Q: What does TASK give for an O vacancy with added N near the interface of SiO2 on the polar faces of Al0.25Ga0.75N (1.0 Å into the amorphous SiO2 from interface 1, the metal face, (0001), of Al0.25Ga0.75N against SiO2) (remark: one site in one model; shallow levels aren't counted)?
A: The stable charge state q at E_F = E_V (Al0.25Ga0.75N) is 2 e and the stable charge q at the Al0.25Ga0.75N conduction-band edge Fermi level position is -1 e.